Calculated properties

Task: estimate the DFT-PBE result for HfTi3Mo2 [Imm2].
Answer: crystal density 8.04 g/cc, cohesive energy 5.82 eV atom⁻¹ and DOS(E_F) 1.59 per eV per atom